When tetragonal Ti-Rh-Al compound TiRh2Al [P4/mmm, tetragonal] is calculated with PET-MAD-S 1.6 (machine-learned potential) (remark: doubtful: it relaxed to a cell whose proportions differ from the given one's by over 8%), the elastic tensor component C44 is 75.43 GPa, the polycrystalline Poisson's ratio ν (Hill average) is 0.372, the speed of sound (longitudinal, polycrystalline) is 5.314 km s⁻¹, the shear sound speed (polycrystalline) is 2.402 km s⁻¹ and the Debye temperature (elastic) is 333.2 K. When trigonal As1 Au1 Sb1 [P3m1, trigonal] is calculated with PET-OMAD-S (machine-learned potential), the elastic tensor component C44 is 67.10 GPa, the polycrystalline Poisson's ratio ν (Hill average) is 0.321, the speed of sound (longitudinal, polycrystalline) is 3.683 km s⁻¹, the shear sound speed (polycrystalline) is 1.890 km s⁻¹ and the Debye temperature (elastic) is 226.6 K. When YCuNiGe2 [I-4m2] is calculated with PET-OMat-S (machine-learned potential), the elastic tensor component C44 is 59.23 GPa, the polycrystalline Poisson's ratio ν (Hill average) is 0.303, the speed of sound (longitudinal, polycrystalline) is 4.956 km s⁻¹, the shear sound speed (polycrystalline) is 2.635 km s⁻¹ and the Debye temperature (elastic) is 344.1 K. When rhombohedral Al3 As3 Ga4 P4 [R3m, rhombohedral] is calculated with MACE-MPA-0 (machine-learned potential), the elastic tensor component C44 is 35.06 GPa, the polycrystalline Poisson's ratio ν (Hill average) is 0.292, the empirical Vickers hardness estimate is 5.982 GPa, the speed of sound (longitudinal, polycrystalline) is 5.944 km s⁻¹, the shear sound speed (polycrystalline) is 3.219 km s⁻¹ and the Debye temperature (elastic) is 381.8 K.